First-principles data

Formula & System & Theory & Remark & Transition-state C–O bond length for the bond being broken [angstrom] & Magnitude of the TS imaginary frequency with the slab atoms held fixed [cm^-1] & net Bader charge of the adsorbate at the transition state [e] & Zero-point energy contribution to the forward activation barrier [eV] \\
\hline
the reaction CH2OH* → CH2* + OH* on Cu(111) & - & rev-vdW-DF2 & - & 2.02 & 373 & -0.62 & -0.12 \\
reaction CO* → C* + O* on Ni/Si-terminated NiSi(111) precovered with 13.0 Si per nm² & 1.16 nm² surface supercell & rev-vdW-DF2 & the surface itself rearranges & 1.72 & 218 & -2.99 & -0.04 \\
step with initial state CO* and final state C* + O* on Pt (111) & - & rev-vdW-DF2 & - & 1.90 & 392 & -0.72 & -0.05 \\
reaction COOH* → CO* + OH* on Mo/Si-terminated tetragonal MoSi2(110) & - & rev-vdW-DF2 & - & 1.47 & 97 & -0.62 & -0.08 \\
the reaction CH2OH* → CH2* + OH* on Si/Ti-terminated Ti5Si3(0001) & - & rev-vdW-DF2 & the program warned about an electronic state & 1.79 & 421 & -0.89 & -0.06 \\
the reaction CO2* → CO* + O* on Mo(110) & - & rev-vdW-DF2 & - & 1.66 & 379 & -1.43 & -0.05 \\
CO2(ads) → CO(ads) + O(ads) on Si-terminated NiSi2(111) & - & rev-vdW-DF2 & - & 2.02 & 69 & -1.57 & -0.05 \\
HCHO(ads) → CH2(ads) + O(ads) on Al-terminated RuAl(100) & - & rev-vdW-DF2 & - & 2.31 & 233 & -2.14 & -0.09 \\
COH* → OH* + C* on Al-terminated γ-TiAl(110) & - & rev-vdW-DF2 & - & 1.77 & 295 & -2.24 & -0.03 \\
the reaction CH2CO* → CH2C* + O* on W(110) & - & rev-vdW-DF2 & - & 1.87 & 442 & -1.51 & -0.06 \\
the reaction CH3OH* → CH3* + OH* on Al/Co-terminated CoAl(110) & - & rev-vdW-DF2 & the program warned about an electronic state & 2.25 & 313 & -0.60 & -0.16 \\
elementary step CHCO* + * → CHC* + O* on Ir(211) & - & rev-vdW-DF2 & - & 2.00 & 415 & -1.00 & -0.05 \\
elementary step HCO* + * → CH* + O* on Rh(211) & - & rev-vdW-DF2 & - & 1.87 & 535 & -0.81 & -0.02 \\